Calculated properties

1. AlNi (Pm-3m), rhodium diffusing by the vacancy mechanism, replacing nickel, with a nickel-site vacancy as its partner: r2SCAN rhodium Bader net charge in the minimum-energy state -2.83 e, magnetic moment of Rh in the lowest-energy state 0.0 μB, ΔV_rel (ground state) 0.7 Å3, shortest Rh–Al interatomic distance in the most stable configuration 2.52 Å, shortest Rh–Ni interatomic distance in the most stable configuration 2.85 Å
2. adsorbate-free Rh(111), surface Rh atom (bonded to 9 Rh, and to Cl of the adsorbate; level with the adsorbate-free surface's top heavy atom; one of 5 alike) beside reacted SiMeCl3 (split into CH3Cl2Si (on Rh) and Cl (on Rh)), coverage 1.01 × 10¹⁴ cm⁻²: r2SCAN on r2SCAN+rVV10 geometries (remark: other products may be lower) ground-state partial charge on Rh from Bader analysis 0.07 e, q_Bader(Rh) with the core hole (hole charge included) -0.06 e, range of initial-state Rh 3d5/2 core-level shifts among like atoms (max − min) 0.10 eV
3. one Rh atom adsorbed on free-standing monolayer h-BN perforated by a six-atom (one-ring) hole, relaxed adsorption geometry: r2SCAN+rVV10 electrons lost by Rh according to Bader charge analysis 0.18 e, Hirshfeld magnetic moment of Rh 1.03 μB, net spin moment 1 μB, r_min(Rh–B) 1.95 Å